| compound | symmetry | case | theory | remark | energy to exchange two nearby atoms [eV] |
|---|---|---|---|---|---|
| HfCo2Si2 | I4/mmm | Co and Si on each other's sites, charge: 0 | r2SCAN | - | 2.74 |
| pyrochlore Hf2La2O7 | - | Hf and La on each other's sites, charge: 0 | r2SCAN | - | 2.55 |
| ordered Hf0.5Zr0.5O2 | #115 | Hf and Zr on each other's sites, charge: 0 | r2SCAN | - | -0.01 |
| Rh5CrMg2B2 | #127 | Cr and Mg on each other's sites, charge: 0 | r2SCAN | - | 0.44 |
| Lu2Sn2O7 | Fd-3m | Lu and Sn on each other's sites, charge: 0 | r2SCAN | - | 2.65 |
| Sc7SiS5 | Cmcm | Sc and Si on each other's sites, charge: 0 | r2SCAN | - | 4.63 |
| 4H-SnS2 | - | S and Sn on each other's sites, charge: 0 | r²SCAN+rVV10 | ends as another defect, in which an exchanged atom lies far from the site that it was given | 4.04 |
| TiSb2 | #140 | Sb and Ti on each other's sites, charge: 0 | r2SCAN | - | 3.82 |
| AlZnPdRh | #99 | Al and Zn on each other's sites, charge: 0 | r2SCAN | - | 0.14 |
| antiperovskite SnMn3N | #221 | Mn and Sn on each other's sites, charge: 0 | r2SCAN | - | 3.17 |
| L10 FePd | P4/mmm | Fe and Pd on each other's sites, charge: 0 | r2SCAN | - | 0.44 |
| L21 TiCo2Si | - | Si and Ti on each other's sites, charge: 0 | r2SCAN | - | 2.72 |